First-principles data

Formula, System, Theory, Remark, "Baseline mean ICOHP per surviving O–Hf back bond, prior to modification, surface O that goes on to bond 1 added H [eV]", "Mean ICOHP per intact O–Hf back bond in the modified surface, surface O carrying 1 added H [eV]"
OH-terminated a-HfO2 (6.7 OH/nm² before exposure) after taking up 5.0 HCl/nm², 1.20 nm² surface cell, r2SCAN+rVV10, "a rebuilt layer, which a real surface needn't reach; from a provisional projection; one patch of a glass that a learned potential made", -4.55, -3.14